Simulation summary

The band of the Si-N stretch of NH2 bonded to Si (mixed with the motion of the slab's own bonds; one mode per cell) at the reacting site after the step N-H* + MoO2Cl2 → N-MoO2Cl* + HCl on dimerized Si(100)-(2×1) slab with one Si–NH<sub>2</sub> and one Si–H bond per dimer (all Si–NH<sub>2</sub> on the same side of the row) (cell area 1.2 nm²) was studied in r2SCAN+rVV10 (remark: the product may have lower forms), where its band position (harmonic approximation) equals 783 1/cm and its harmonic frequency of the deuterated isotopologue (D replacing H) equals 738 1/cm.
Within RPBE at r2SCAN's lattice, interstitial H in rutile GeO<sub>2</sub> (space group P4<sub>2</sub>/mnm, no. 136) (charge +1, Cs symmetry, local vibrational mode: the 3rd highest of 4, a bend or wag of H across its bond to O) is found to have a harmonic wavenumber ν̃ of 959 1/cm.
Within r2SCAN+rVV10, the band of the Mo-C stretch of C bonded to Mo and O (the lower in wavenumber of 2 such; one mode per cell) at the reacting site after the step Mo(CO)6 → Mo(CO)5* + CO on α-cristobalite SiO2(101) with 4.9 single silanols per nm² (1.6 nm² cell) (remark: such values missed their lab check in r2SCAN+rVV10; the product may have lower forms) is found to have a band position (harmonic approximation) of 418 1/cm and a harmonic frequency of the deuterated isotopologue (D replacing H) of 417 1/cm.
Within GGA-PBEsol, the band of the bend of OH bonded to two Al (the 2nd highest in wavenumber of 3 such; one mode per cell) at the reacting site before the step O-H* + Hf(MeCp)2Me(OMe) → O-Hf(MeCp)2(OMe)* + CH4 on surface-hydroxylated α-Al<sub>2</sub>O<sub>3</sub>(0001) with bridge-bonded OH at an areal density of 15.3 nm⁻² (cell area 1.4 nm²) (remark: such values missed their lab check in r2SCAN+rVV10; less sure, as it couples to atoms that were held) is found to have a band position (harmonic approximation) of 779 1/cm.
gaseous NbOF2 (name: difluorooxoniobium) was studied in ωB97X-D3(BJ), where its ω<sub>harm</sub> (mode 1 of 6, numbered by increasing wavenumber) equals 70 1/cm, its ω<sub>harm</sub> (mode 2 of 6, numbered by increasing wavenumber) equals 175 1/cm, its ω<sub>harm</sub> (mode 3 of 6, numbered by increasing wavenumber) equals 259 1/cm, its ω<sub>harm</sub> (mode 4 of 6, numbered by increasing wavenumber) equals 652 1/cm, its ω<sub>harm</sub> (mode 5 of 6, numbered by increasing wavenumber) equals 702 1/cm and its ω<sub>harm</sub> (mode 6 of 6, numbered by increasing wavenumber) equals 1066 1/cm.
A N substitutional on O adjacent to a Ti substitutional on Hf in monoclinic HfO<sub>2</sub> (charge +3, at a 3-fold site of O, C1 symmetry, local vibrational mode: the only one) was studied in PBEsol at r2SCAN's lattice (remark: its lab check passed, but had no case like this; the structure may be metastable in r2SCAN), where its harmonic wavenumber ν̃ equals 924 1/cm.
Interstitial N in c-In<sub>2</sub>O<sub>3</sub> (charge +2, C1 symmetry, local vibrational mode: the highest of 3) was studied in r²SCAN (remark: its lab check passed, but had no case like this), where its harmonic wavenumber ν̃ equals 1141 1/cm and its harmonic LVM frequency (defect nitrogen as ¹⁵N instead of ¹⁴N) equals 1117 1/cm.
Within HSE06 at r2SCAN's lattice, a Si substitutional on N in hexagonal GaN (charge 0, Cs but nearly C3v symmetry, local vibrational mode: the highest of 3, mainly a stretch of Ga-Si, in a phonon gap) (remark: its lab check passed, but had no case like this) is found to have a harmonic wavenumber ν̃ of 509 1/cm.
Within rev-vdW-DF2, the band of the bend of OH bonded to Ge and Hf (the higher in wavenumber of 2 such; one mode per cell) at the reacting site after the step O-H* + HfCl4 → O-HfCl3* + HCl on dimerized Ge(100)-(2×1) slab with one Ge–OH and one Ge–H bond per dimer (all Ge–OH on the same side of the row) (cell area 1.3 nm²) (remark: the product may have lower forms) is found to have a band position (harmonic approximation) of 999 1/cm.
Within GGA-PBEsol, the band of the Al-Cl stretch of Cl bonded to Al and Mo (mixed with the motion of the slab's own bonds; 3 modes per cell) at the reacting site after the step MoOCl4 → MoOCl3* + Cl* on clean (111) surface of aluminum (cell area 1.1 nm²) (remark: such values missed their lab check in r2SCAN+rVV10; the product may have lower forms) is found to have an intensity-weighted ⟨ν̃_harm⟩ of 315 1/cm.
A vacant In site adjacent to interstitial H in cubic InP (space group F-43m, no. 216) (charge -2, C3v symmetry, local vibrational mode: the 2nd highest of 3, a bend or wag of H across its bond to P, 2-fold degenerate) was studied in HSE06 at r2SCAN's lattice, where its ω<sub>harm</sub> (64-site cell, 1 k-point) equals 625 1/cm.
N on Si's site in β-Si3N4 (space group P63/m) (charge -1, C1 symmetry, local vibrational mode: the highest of 2 found about its light atoms, mainly a stretch of N-N) was studied in PBEsol at r2SCAN's lattice (remark: the defect has a further local mode, which wasn't calculated; may lie within the host's longitudinal optical band), where its harmonic wavenumber ν̃ equals 1132 1/cm.